r²SCAN+rVV10 run on Si(100)-(2×1) slab fully H-capped at the dimers, one H per dimer atom, etch step (*Ge)2(*SiH)SiH + H2O2(g) → (*Ge)2SiH(OH) + *SiH(OH) (H2O2 breaking the Si-Si dimer bond; Ge in place of two of the site's Si neighbours), periodic surface cell, 1.18 nm² in area finished: ZPVE correction to the adsorption energy before reaction = 0.03 eV